Simulation summary

Task: estimate the PBEsol result for C diffusion in the Σ9 symmetric tilt grain boundary of fcc Au with (221) boundary plane and [1-10] tilt axis (remark: the same calculation in r2SCAN missed its lab check).
Answer: C interstitial migration barrier along [1-10] 0.41 eV and C interstitial migration barrier along [11-4] 0.77 eV